{"formula": "Ca₄Cd₂As₂BiSb", "sg": "Cm", "xc": "PBEsol+D3", "mh* (harmonic average over directions) [m0]": 0.249}
{"formula": "ZrMnY₂S₆", "sg": "R3", "xc": "DFT (LDA)", "mh* (harmonic average over directions) [m0]": 0.978, "largest on-site spin moment [μB]": 4.293}